compound & symmetry & case & theory & result \\
\hline
Cu₄ZnCdAl₂Te₈ & Amm2 & +1% equibiaxial strain in (001) & TASK & density of states N(E) averaged over approximately E_F ± 0.4 eV 0.498 states/eV per atom \\
Hf₃NiO & Cmcm & - & HISS & calculated E_gap 0.00 eV \\
La₄Ge₂SSe & Cmmm & - & DFT-r2SCAN & density of states N(E) averaged over approximately E_F ± 0.2 eV 0.240 states/eV per atom \\
Ga₄Al₂PSb₅ & P3m1 & - & vdW-DF2 & compression modulus 39 GPa \\